DFT results

Compound	Symmetry	Method	Spectral reflectance R(λ) at 450 nm [%]	Spectral reflectance R(λ) at 550 nm [%]	Spectral reflectance R(λ) at 633 nm [%]	Spectral reflectance R(λ) at 650 nm [%]
tetragonal Ir5WV4	P4/mmm	r²SCAN	63	60	57	57
monoclinic Rh7Ta3	C2/m	r²SCAN	60	58	57	57
monoclinic Au2CoLa4	C2/m	r²SCAN	53	55	58	59
rhombohedral Al2Zn2Ni3	R-3m	r²SCAN	42	61	69	69
hexagonal SnInNb4C2	P-6m2	r²SCAN	49	46	46	46
Sc3Ir4Si4	Immm	r²SCAN	46	45	47	47
monoclinic Au2NaCs2	C2/c	r²SCAN	24	22	28	29
hexagonal TiYSi3	P63/mmc	r²SCAN	47	48	47	47
tetragonal IrYbGe3	I4mm	r²SCAN	49	53	60	61
Ta3NbV8	P3m1	r²SCAN	62	64	62	61
tetragonal Ga4Nb2Ca	I4/mmm	r²SCAN	43	47	45	44
hexagonal Ta3AsTe3	P63/m	r²SCAN	36	36	37	39
tetragonal AuNi3La2Si4	P-4m2	r²SCAN	44	45	46	47
orthorhombic NiCa2Si	Amm2	r²SCAN	34	40	48	48
tetragonal Pd2YbSiP	I4mm	r²SCAN	38	45	51	51
tetragonal Ga2Ru2SrB	P4/mmm	r²SCAN	37	40	39	38